Simulation summary

Within transition-state theory on optB88-vdW//r2SCAN+rVV10, the reaction O-H* + ZrCl4 → O-ZrCl3* + HCl on a-SiO$_{2}$ slab with 4.1 surface OH per nm² (in-plane cell area 1.45 nm², pressure of the gas 10 Pa) (remark: r2SCAN+rVV10 missed its lab check on sticking probabilities; one patch of a glass that a learned potential made; the slab has a lower form) is found to have a log10 of the net rate per site in s⁻¹ at 150 °C, ignoring competing reactions of 4.2, a log10 of the net rate per site in s⁻¹ at 250 °C, ignoring competing reactions of 4.2, a log10 of the net rate per site in s⁻¹ at 350 °C, ignoring competing reactions of 4.1 and a log10 of the net rate per site in s⁻¹ at 450 °C, ignoring competing reactions of 3.8.